First-principles data

a-SiO₂ with F at an areal density of 4.1 × 10¹⁴ cm⁻², etch step (*O)2SiF2 + FNO(g) → (*O)SiF3 + *ONO (FNO breaking the Si-O back bond), Si site with initial bond lengths Si-F 1.56, 1.58 Å and Si-O 1.60, 1.61 Å, breaking the 1.61 Å bond, 1.45 nm² cell by HSE06-D3(BJ)//r²SCAN+rVV10 with a CCSD(T) cluster correction (remark: not checked against measurements; one patch of a glass that a learned potential made; one site of one small amorphous model; the surface is metastable, as it has a lower form) -> adsorption energy E_ads before reaction (negative = exothermic) -0.26 eV, reaction energy ΔEr (product relative to isolated reactants) -0.13 eV
hydroxylated wurtzite ZnO(0001) with 5.6×10¹⁴ cm⁻² bridging OH groups, reaction O-ZnEt* + OH → O-Zn(OH)* + Et (ligand's substitution by a radical; following O-H* + ZnEt2 → O-ZnEt* + C2H6; the grafted Zn is bonded to one O and one OH of the surface), surface supercell of 1.08 nm² by r²SCAN+rVV10 (remark: not checked against measurements; the polar slab has an unscreened field; the surface has already gained unpaired spins) -> E_ads before reaction (negative = bound) -2.44 eV
amorphous-phase HfO₂, θ(F) = 6.7 nm⁻², ligand transfer F* + BCl3 → Cl* + BFCl2, which hands Cl to a top Hf atom (originally bonded to 5 F and 1 O), cell area 1.19 nm² by HSE06-D3(BJ)//r²SCAN+rVV10 (remark: not checked against measurements; one patch of a glass that a learned potential made; the surface is metastable, as it has a lower form) -> E_ads before reaction (negative = bound) -1.42 eV, reaction energy from the separated reactants to the separated products -0.40 eV, ΔE from separated reactants to adsorbed products, prior to desorption -0.76 eV, desorption energy of the volatile product 0.36 eV
otherwise H-passivated Si(001)-2×1 surface with non-rebonded SB steps, reaction B2H6(g) → BH3* + BH3(g) (dissociative adsorption) at two neighbouring atoms of a step's edge (bare Si and bare Si), surface supercell of 4.73 nm² by r²SCAN+rVV10 (remark: not checked against measurements) -> E_ads before reaction (negative = bound) -0.22 eV, reaction energy from separated reactants to separated products 1.07 eV
2×1-reconstructed clean Ge(001), reaction BH3(g) → BH2* + H* (dissociative adsorption; BH2 goes to the Sn atom and H to the Ge atom) at the two atoms of one dimer (bare Ge and bare Sn), surface supercell of 2.56 nm² by r²SCAN+rVV10 (remark: not checked against measurements; the adsorbed state is at another site) -> E_ads before reaction (negative = bound) -1.48 eV
clean Si(001)-2×1 with a single P atom at the nearest non-bonded equivalent surface site, reaction SiH4(g) → SiH3* + H* (dissociative adsorption) at the two atoms of one dimer (bare Si and bare Si), surface supercell of 2.36 nm² by rev-vdW-DF2//r²SCAN+rVV10 (remark: not checked against measurements) -> E_ads before reaction (negative = bound) -0.31 eV, ΔE_rxn from the separated reactants to the product -2.09 eV
H-covered GaP(001)-2×2, reaction In(CH3)3(g) + H* → In(CH3)2* + CH4(g) (exchange with a surface group; the molecule's C atom bonds to the surface group's H atom, and the rest of the molecule stays on the surface) at a surface P atom, one H on each dimer, 1.18 nm² cell by ωB97M-V//r²SCAN+rVV10 (remark: not checked against measurements) -> E_ads before reaction (negative = bound) -0.99 eV, reaction energy from separated reactants to separated products -1.54 eV, energy of the adsorbed products relative to the separated reactants, before desorption -1.77 eV, desorption energy of the gas-phase product 0.23 eV
non-crystalline Si₃N₄ with areal densities of 4.3 fluorine atoms/nm² and 4.3 NH groups/nm², etch step (*N)SiF3 + HCl(g) → *NH + SiClF3(g) (HCl breaking the last Si-N back bond; once the site has reacted with 2 HF), Si site with initial Si-F bond lengths of 1.57, 1.57 and 1.58 Å and Si-N of 1.68 Å, cleavage of the 1.68 Å bond, 1.16 nm² surface cell by HSE06-D3(BJ)//r²SCAN+rVV10 (remark: not checked against measurements; one patch of a glass that a learned potential made; one site of one small amorphous model; the reference surface relaxed to a lower form; the surface is metastable, as it has a lower form) -> adsorption energy E_ads before reaction (negative = exothermic) -0.35 eV
4H-SiC(0001) with H on all other sites, reaction N2(g) → N2* (addition to dangling bonds; one N atom bonds to each site) at two neighbouring top atoms (bare Si and bare Si), surface supercell of 0.98 nm² by rev-vdW-DF2//r²SCAN+rVV10 (remark: not checked against measurements; its electronic state is in doubt) -> E_ads before reaction (negative = bound) -0.09 eV, ΔE_rxn from the separated reactants to the product -0.80 eV
otherwise hydrogen-terminated diamond(111), reaction C2H2(g) → C2H2* (addition to dangling bonds; one C atom bonds to the bare site) at a bare C atom, C-H at a neighbouring site, 0.88 nm² periodic surface cell by ωB97M-V//r²SCAN+rVV10 (remark: not checked against measurements) -> E_ads before reaction (negative = bound) -0.24 eV, ΔE_rxn from the separated reactants to the product -1.02 eV
Al₂O₃(0001) (α phase, bare surface), ligand transfer O* + COCl2 → O-COCl* + Cl*, which hands Cl to a top Al atom (originally bonded to 3 O), cell area 1.37 nm² by HSE06-D3(BJ)//r²SCAN+rVV10 (remark: not checked against measurements) -> E_ads before reaction (negative = bound) -1.05 eV, ΔE from the separated reactants to the product -2.44 eV, ΔE (separated reactants → product, best site) -2.52 eV
Si(001)-(2×1) with spectator H adatoms and a single Ga atom in the closest equivalent top-layer site without a direct bond to the reaction site, reaction SiHCl3(g) → SiHCl2* + Cl* (dissociative adsorption) at the two atoms of one dimer (bare Si and bare Si), H-free Ga, 2.36 nm² cell by RPBE//r²SCAN+rVV10 (remark: not checked against measurements) -> E_ads before reaction (negative = bound) 0.17 eV, ΔE_rxn from the separated reactants to the product -1.53 eV
α-AlF₃(112̄0), ligand transfer F* + Al(CH3)3 → CH3* + AlF(CH3)2, which hands CH3 to a top Al atom (originally bonded to 5 F), cell area 1.39 nm² by HSE06-D3(BJ)//r²SCAN+rVV10 (remark: not checked against measurements) -> E_ads before reaction (negative = bound) -1.93 eV, reaction energy from the separated reactants to the separated products -0.32 eV, ΔE from separated reactants to adsorbed products, prior to desorption -2.09 eV, desorption energy of the volatile product 1.77 eV
GeO₂ (rutile, P4₂/mnm, clean (110) surface), etch step *Ge + *OH + HF(g) → *Ge-F + H2O(g) (HF turning OH into H2O; once the site has reacted with 1 HF), cell area 1.07 nm² by ωB97M-V//r²SCAN+rVV10 (remark: not checked against measurements; sensitive to the slab's thickness) -> E_ads before reaction (negative = bound) -0.60 eV, reaction energy from the separated reactants to the separated products 1.54 eV, overall reaction energy at the most favorable site found, separated reactants to separated products 0.30 eV, ΔE from separated reactants to adsorbed products, prior to desorption -0.59 eV
otherwise clean (112̄0)-oriented GaN surface, reaction NH3(g) + C2H5* → NH2* + C2H6(g) (exchange with a surface group; the molecule's H atom bonds to the surface group's C atom, and the rest of the molecule stays on the surface) at a surface Ga atom, N-H at a neighbouring site, 1.14 nm² periodic surface cell by rev-vdW-DF2//r²SCAN+rVV10 (remark: not checked against measurements) -> E_ads before reaction (negative = bound) -1.31 eV, reaction energy from separated reactants to separated products -0.51 eV, energy of the adsorbed products relative to the separated reactants, before desorption -0.80 eV, desorption energy of the gas-phase product 0.29 eV
Si(001)-(2×1) with spectator H adatoms and a single Sb atom in the closest equivalent top-layer site without a direct bond to the reaction site, reaction SiH2Cl2(g) → SiH2Cl* + Cl* (dissociative adsorption) at the two atoms of one dimer (bare Si and bare Si), H-free Sb, 2.36 nm² cell by rev-vdW-DF2//r²SCAN+rVV10 (remark: not checked against measurements) -> E_ads before reaction (negative = bound) -0.42 eV, ΔE_rxn from the separated reactants to the product -2.27 eV
bare (110)-oriented rutile SnO₂ surface, etch step CH3Cl(g) → CH3 (on 1 O) + Cl (on 1 Sn) (CH3Cl breaking its C-Cl bond), in-plane cell area of 1.29 nm² by rev-vdW-DF2//r²SCAN+rVV10 (remark: not checked against measurements; sensitive to the slab's thickness) -> adsorption energy E_ads before reaction (negative = exothermic) -0.85 eV, reaction energy ΔEr (product relative to isolated reactants) -1.87 eV
H-covered Ge(111) with one adatom bound to each topmost Ge, etch step (*Ge)3GeH + H2O(g) → (*Ge)2GeH(OH) + *GeH (H2O breaking the Ge-Ge back bond), in-plane cell area of 1.25 nm² by HSE06-D3(BJ)//r²SCAN+rVV10 (remark: not checked against measurements) -> adsorption energy E_ads before reaction (negative = exothermic) -0.11 eV, reaction energy ΔEr (product relative to isolated reactants) 1.04 eV
bare InP(001)(2×4) mixed-dimer surface, reaction H2S(g) → SH* + H* (dissociative adsorption; SH goes to the In atom and H to the P atom) at the two atoms of one dimer (bare In and bare P), surface supercell of 2.77 nm² by HSE06-D3(BJ)//r²SCAN+rVV10 (remark: not checked against measurements) -> E_ads before reaction (negative = bound) -0.58 eV, ΔE_rxn from the separated reactants to the product -1.20 eV
clean Si(001)-2×1, with its top three layers of Ge, reaction BH3(g) → BH2* + H* (dissociative adsorption) at the two atoms of one dimer (bare Ge and bare Ge), 2.36 nm² cell by HSE06-D3(BJ)//r²SCAN+rVV10 (remark: not checked against measurements) -> E_ads before reaction (negative = bound) -1.41 eV, ΔE_rxn from the separated reactants to the product -1.42 eV
glassy HfOF₂, ligand transfer F* + AlCl(CH3)2 → CH3* + AlFCl(CH3), which hands CH3 to a top Hf atom (originally bonded to 6 F), cell area 1.39 nm² by rev-vdW-DF2//r²SCAN+rVV10 (remark: not checked against measurements; one site of one small amorphous model) -> E_ads before reaction (negative = bound) -1.64 eV, reaction energy from the separated reactants to the separated products 0.42 eV, ΔE from separated reactants to adsorbed products, prior to desorption -1.74 eV, desorption energy of the volatile product 2.16 eV
fivefold-coordinated site on GaF₃(011̄2), ligand transfer F* + Al(CH3)3 → CH3* + AlF(CH3)2, which hands CH3 to a top Ga atom (originally bonded to 5 F), cell area 2.01 nm² by r²SCAN+rVV10 (remark: not checked against measurements; a ligand has nearly transferred in the adsorbed state) -> E_ads before reaction (negative = bound) -2.54 eV
monolayer MoS2, with one top S in 16 missing, etch step HCl(g) → Cl (on 1 Mo) + H (on 2 Mo) (HCl splitting its H-Cl bond, starting over Mo and S), cell area 1.40 nm² by HSE06-D3(BJ)//r²SCAN+rVV10 (remark: not checked against measurements) -> E_ads before reaction (negative = bound) -0.34 eV, ΔE from the separated reactants to the product -0.25 eV
hydroxylated anatase TiO₂(001) (4.7 terminal OH nm⁻²), reaction (O)2TiCl2* + H2O → (O)2TiCl(OH)* + HCl (co-reactant's ligand exchange; following O-H* + TiCl4 → O-TiCl3* + HCl and then O-H* + O-TiCl3* → (O)2TiCl2* + HCl; the grafted Ti is bonded to two O of the surface), surface supercell of 1.28 nm² by rev-vdW-DF2//r²SCAN+rVV10 (remark: not checked against measurements) -> E_ads before reaction (negative = bound) -0.65 eV, reaction energy from separated reactants to separated products 0.19 eV, energy of the adsorbed products relative to the separated reactants, before desorption -0.20 eV, desorption energy of the gas-phase product 0.39 eV
2×1-reconstructed clean Si(001), reaction Si2H6(g) → Si2H5* + H* (dissociative adsorption; Si2H5 goes to the Si atom and H to the As atom) at the two atoms of one dimer (bare Si and bare As), surface supercell of 2.36 nm² by rev-vdW-DF2//r²SCAN+rVV10 (remark: not checked against measurements) -> E_ads before reaction (negative = bound) -0.62 eV
hydroxylated MgO(111) whose bridging OH density is 13.1 nm⁻², reaction O-H* + MoO2Cl2 → O-MoO2Cl* + HCl (first ligand exchange), surface supercell of 0.91 nm² by rev-vdW-DF2//r²SCAN+rVV10 (remark: not checked against measurements) -> E_ads before reaction (negative = bound) -1.12 eV, reaction energy from separated reactants to separated products -1.07 eV, reaction energy from separated reactants to separated products, best site found -1.28 eV, energy of the adsorbed products relative to the separated reactants, before desorption -1.49 eV, desorption energy of the gas-phase product 0.42 eV